r2SCAN meta-GGA predicts that Mn3Sn2Se2 (space group R-3m) has a mean Bader effective charge Q_B of Mn of 0.64 e, a mean Bader effective charge Q_B of Sn of -0.07 e and a mean Bader effective charge Q_B of Se of -0.89 e.